Simulation summary

Calculations on La2MnNiSi4 [Amm2] with r2SCAN yield an enthalpy of formation of -0.70 eV/atom.
Calculations on monoclinic W2Y2C3 [C2/m] with r2SCAN yield an enthalpy of formation of -0.43 eV/atom.
Calculations on rhombohedral Y3La5S8 [R-3m] with r2SCAN yield an enthalpy of formation of -2.37 eV/atom.
Calculations on orthorhombic Li2HPO4 [Pmn21] with r2SCAN yield an enthalpy of formation of -2.24 eV/atom.
With r2SCAN, we obtain for orthorhombic Au11Sr3 [Immm] an enthalpy of formation of -0.56 eV/atom.
Calculations on tetragonal YGdO2Te [I4mm] with r2SCAN yield an enthalpy of formation of -3.22 eV/atom.
With r2SCAN+rVV10, we obtain for orthorhombic C5H6N2O2 [Ibam] an enthalpy of formation of -0.38 eV/atom.
With r2SCAN, we obtain for ScZrRuAg [P4mm] an enthalpy of formation of -0.42 eV/atom.
With r2SCAN+rVV10, we obtain for triclinic C22H16N2 [P-1] an enthalpy of formation of 0.14 eV/atom.
Calculations on orthorhombic CoBiO3 [Pnma] with r2SCAN+U yield an enthalpy of formation of -1.21 eV/atom.
With r2SCAN, we obtain for Pd4CuGaP [P4/mmm] an enthalpy of formation of -0.49 eV/atom.
Calculations on monoclinic NbTa2Ti3C6 [C2/m] with r2SCAN yield an enthalpy of formation of -0.88 eV/atom.
Calculations on Ti3Sb [Pm-3m] with r2SCAN yield an enthalpy of formation of -0.40 eV/atom.
Calculations on NaCd2GaF8 [Cmmm] with r2SCAN yield an enthalpy of formation of -2.71 eV/atom.
With r2SCAN, we obtain for trigonal RhAgKF6 [P312] an enthalpy of formation of -1.97 eV/atom.
Calculations on trigonal HfLiKF6 [P-31c] with r2SCAN yield an enthalpy of formation of -3.68 eV/atom.
With r2SCAN, we obtain for tetragonal IrCaGe2Si [I4mm] an enthalpy of formation of -0.56 eV/atom.
Calculations on Ti3MnRu4 [P4/mmm] with r2SCAN yield an enthalpy of formation of -0.65 eV/atom.
Calculations on trigonal Cs3IBr2 [P-3m1] with r2SCAN+rVV10 yield an enthalpy of formation of -1.93 eV/atom.
With r2SCAN, we obtain for orthorhombic SnGaLa2 [Amm2] an enthalpy of formation of -0.83 eV/atom.
With r2SCAN+U, we obtain for rhombohedral PuScNa2O6 [R-3] an enthalpy of formation of -2.64 eV/atom.
With r2SCAN+U, we obtain for trigonal ULiNaCl6 [P-31c] an enthalpy of formation of -2.10 eV/atom.
With r2SCAN, we obtain for monoclinic Ga3Zn2Mg2 [C2/m] an enthalpy of formation of -0.04 eV/atom.
With r2SCAN, we obtain for monoclinic AuPdRhLa2 [P21/m] an enthalpy of formation of -0.76 eV/atom.
With r2SCAN+rVV10, we obtain for orthorhombic SrNaBr2Cl [Cmcm] an enthalpy of formation of -2.32 eV/atom.
Calculations on trigonal CsLaS2O8 [P-3] with r2SCAN yield an enthalpy of formation of -2.24 eV/atom.
With r2SCAN, we obtain for orthorhombic Ga6Mn2Sc3 [Pnma] an enthalpy of formation of -0.53 eV/atom.
With r2SCAN+rVV10, we obtain for cubic BiAu [Fm-3m] an enthalpy of formation of 0.03 eV/atom.
Calculations on SrCuH2F8 [P-1] with r2SCAN yield an enthalpy of formation of -2.17 eV/atom.
Calculations on Mg3Cu4Al2 [C2/m] with r2SCAN yield an enthalpy of formation of -0.23 eV/atom.
Calculations on monoclinic V2EuK3O8 [P21/m] with r2SCAN yield an enthalpy of formation of -2.68 eV/atom.
Calculations on tetragonal RuNbTa2 [P4/mmm] with r2SCAN yield an enthalpy of formation of -0.31 eV/atom.